{"formula": "antimony sulfide bromide (SbSBr)", "sg": "Pnma, No. 62", "case": "neutral bromine vacancy, 24 atoms per supercell, pure elements as reference", "xc": "PET-OMat-S+D3(BJ) (machine-learned potential)", "ΔEf [eV]": 2.38}